Sc-doped zinc-blende GaN (25% of cations replaced) (fully relaxed, single Ga$_{36}$Sc$_{12}$N$_{48}$ SQS) was studied in DFT (PBEsol) (remark: not checked against measurements), where its energy relative to the wurtzite phase equals 46.8 meV per formula unit.

Within r2SCAN+rVV10, h-BN-like AlN with 25% Gd substitution on the cation sublattice, layers constrained to be planar (fully relaxed, single Al$_{36}$Gd$_{12}$N$_{48}$ SQS) (remark: not checked against measurements) is found to have an energy relative to the wurtzite phase of 277.6 meV per formula unit.

rocksalt-structured AlN with substitutional Y at a cation fraction of 4.17% (fully relaxed, single Al$_{46}$Y$_{2}$N$_{48}$ SQS) was studied in DFT (PBEsol) (remark: the same calculation in r2SCAN+rVV10 missed its lab check), where its energy relative to the wurtzite phase equals 232.9 meV per formula unit.

B1-phase AlN with Mg occupying 4.17% and Ti occupying 4.17% of cation sites (fully relaxed, single Al$_{44}$Mg$_{2}$Ti$_{2}$N$_{48}$ SQS) was studied in HSE06 on r2SCAN+rVV10 geometries (remark: the same calculation in r2SCAN+rVV10 missed its lab check), where its energy relative to the wurtzite phase equals 249.1 meV per formula unit.